CN3V4 in P3m1, No. 156, uniaxial [11-20] strain of -0.75% by PBE => electronic density of states near the Fermi level (within about 0.2 eV) 0.753 states/eV per atom, total energy per atom referenced to zero strain 0.199 meV/atom, uniaxial stress (tension positive) -0.851 GPa